First-principles data

crystal & case & theory & remark & core-level C 1s binding-energy shift (relative to C bonded to 2 H, N and C in gaseous Hf(NEt2)4) [eV] & initial-state part of the C 1s shift (relative to C bonded to 2 H, N and C in gaseous Hf(NEt2)4) [eV] & final-state (screening) part of the C 1s shift (relative to C bonded to 2 H, N and C in gaseous Hf(NEt2)4) [eV] \\
\hline
silanol-terminated SiO$_{2}$ (α-cristobalite, (101) face) with 4.9 single ≡Si–OH sites per nm² & C atom (in C12H29HfN3; bonded to H, N and C) of the adsorbed product of the step O-Hf(NEt2)3* + H → O-Hf(NEt2)2(NEtCHMe)* + H2 (earlier: Hf(NEt2)4 binds at O-H and loses NEt2 as HNEt2), coverage 0.61 × 10¹⁴ cm⁻² & r2SCAN ΔSCF on r2SCAN+rVV10 geometries & not checked against measurements; the product may have lower forms; about the mean of a spin-split line & -0.69 & 0.56 & -1.25 \\